First-principles data

HSE predicts that the (100) surface of PbSnS3 in Pnma (ending in Pb over S, from the bulk band edges) has an ionization potential of 5.92 eV. r²SCAN predicts that S at the As position adjacent to Si at the Ga position in ZB GaAs has a lowest energy found relative to the nearest pair (charge +2, 4.7 Å apart) of -0.39 eV. r²SCAN gives YHg2 (0001) in P6/mmm (half a layer of Hg termination above Y) a surface energy of 1.03 J/m2. r2SCAN with HSE06 band edges gives F on Se's site in Cu6SnWSe8 in F-43m (site 16e at 0.38 0.38 0.38) a transition level above valence band (+1/0) of 1.03 eV and a transition level below conduction band (+1/0) of 0.02 eV. r2SCAN with HSE06 band edges predicts that Mg at the Sc position in FrSc(SeO4)2 in P-3 (in equilibrium with the competing phases the host would decompose into) (remark: further charges may be stable) has a formation energy with Fermi level at valence band top (charge +1) of 1.49 eV, a formation energy with Fermi level at valence band top (charge 0) of 1.09 eV and a formation energy with Fermi level at valence band top (charge -1) of 3.11 eV. HSE predicts that O at the As position in CdIn4As4S in R3m (at (0, 0, 0.95), Wyckoff 3a) has a transition level above valence band (+1/0) of 0.47 eV and a transition level below conduction band (+1/0) of 0.00 eV. r²SCAN gives a neutral Ba vacancy in Ba3Si2B6O16 in P-1 (site 1a at 0 0 0, Ba-rich) a unrelaxed formation energy of 11.39 eV and a change of net moment of 2 μB. HSE predicts that ZnGa2TeS3 (0 0 1) in P1 (half a layer of Ga termination above Te, from the bulk band edges) has an ionization potential of 5.68 eV. r2SCAN with HSE06 band edges predicts that N on Zn's site in Zn3WN4 in Pmn21 (site 4b at 0.25 0.33 0.5, in equilibrium with the phases into which the crystal would decompose) has a formation energy with Fermi level at valence band top (charge +3) of 3.66 eV, a formation energy with Fermi level at valence band top (charge +2) of 4.56 eV, a formation energy with Fermi level at valence band top (charge +1) of 5.18 eV, a formation energy with Fermi level at valence band top (charge 0) of 6.50 eV, a formation energy with Fermi level at valence band top (charge -1) of 8.08 eV and a formation energy with Fermi level at valence band top (charge -2) of 10.37 eV. r²SCAN gives the (100) surface of La3Co2Zn2 in C2/m (ending in Zn over La and, on the other side, ending in La over Co) a mean surface energy of 1.04 J/m² and a mean tensile surface stress averaged over directions of 0.4 N/m. HSE predicts that a randomly mixed alloy of Zn0.125Cd0.875GeP2 in I-42d has a calculated band gap of 1.72 eV. r²SCAN gives ordered In0.125Al0.875N (0 2 1) in Cm (Al4N3 termination above N and, on the other side, InAl3N4 termination above N) a mean surface energy of 2.13 J/m², a filled surface states above valence top of 0.59 eV, an empty surface states below conduction bottom of 1.39 eV and a mean tensile surface stress averaged over directions of -1.4 N/m.